When monoclinic PbBeGeO4 (space group Cm) is calculated with r²SCAN, the electron mass (along b) is 0.87 m_e, the electron mass (at 14° from c) is 1.8 m_e and the electron mass (at 14° from the normal to the bc plane) is 2.4 m_e.
When triclinic Al17O21N3 (space group P1) is calculated with r²SCAN, the electron mass (at 21° from c) is 0.39 m_e, the electron mass (at 35° from the normal to the ac plane) is 0.40 m_e and the electron mass (at 29° from the normal to the bc plane) is 0.41 m_e.